Calculated properties

With HSE06-D3(BJ)//r²SCAN+rVV10 with a CCSD(T) cluster correction, we obtain for the etch step (*O)3SiF + HF(g) → (*O)2SiF2 + *OH (HF breaking the Si-O back bond) on a-SiO$_{2}$ surface at a coverage of 4.1 F nm⁻² (at the Si atom initially bonded to one F (1.56 Å) and three O (1.61, 1.62, 1.64 Å), 1.64 Å bond cleaved, 1.45 nm² surface cell) (remark: not checked against measurements; one patch of a glass that a learned potential made; one site of one small amorphous model; the surface is metastable, as it has a lower form) a reactant adsorption energy (negative if bound) of -0.24 eV and a ΔE (separated reactants → product) of -1.17 eV.